First-principles data

(0001)-oriented wurtzite-phase ZnO, surface-hydroxylated to 5.6 bridging OH groups/nm², surface Zn atom (bonded to 3 O; 1.4 Å below the adsorbate-free surface's top heavy atom) beside reacted SiH3(NiPr2) (split into C6H16NSi (on O) and H (on Zn)), adsorbed at a surface density of 0.92 × 10¹⁴ per cm² by r2SCAN ΔSCF on r2SCAN+rVV10 geometries (remark: its lab check passed, but had no case like this; the slab has an unscreened polarization field; other products may be lower) => Zn 2p3/2 final-state shift vs. the substrate line -0.09 eV